DFT results

Au2BaO2 (space group I41/amd) / r2SCAN / mean electron mass: 0.34 m_e
C2CdN4Zn (space group R-3m), SL with (m, n) = (1, 1) / LDA / mean electron mass: 0.65 m_e
AlGaIn2S4 (space group C2) / r2SCAN (remark: doubtful: this method may have relaxed the cell to another structure than the given one) / mean electron mass: 0.48 m_e
Au3S2Te2V (space group Cmm2) / r2SCAN (remark: doubtful) / mean electron mass: 1.59 m_e
CaCu2Se4Si (space group I-42m) / PBEsol+U+SOC / mean electron mass: 0.17 m_e
BiCd2InO6 (space group R3) / MS1 / mean electron mass: 0.13 m_e
Br2Cd3ClSb (space group Pm) / PBEsol+D3(BJ) / mean electron mass: 0.14 m_e
Ba3Hf2S2Se6Sr (space group C2) / PBEsol / mean electron mass: 1.10 m_e
HgSe3TeZn3 (space group Pmm2) / AM05+U / mean electron mass: 0.06 m_e
B2MgSSe3 (space group Cm) / PBEsol / mean electron mass: 0.52 m_e
CaO6P2 (space group C2/m) / HSE06 / mean electron mass: 0.49 m_e
Pb3SeSnTe3 (space group R3m) / PBEsol (remark: doubtful: the gap is so narrow that the bands may be inverted) / mean electron mass: 0.11 m_e
AuO4Sb (space group C2/c) / PBEsol+D3(BJ) (remark: doubtful) / mean electron mass: 2.87 m_e
In2Ga4NP4As (space group P1) / HSE06 / mean electron mass: 0.10 m_e
Sb2Ti4O11 (space group C2/m) / PBEsol / mean electron mass: 1.35 m_e
AsGe2Mg2P3 (space group C2) / r2SCAN (remark: doubtful) / mean electron mass: 0.40 m_e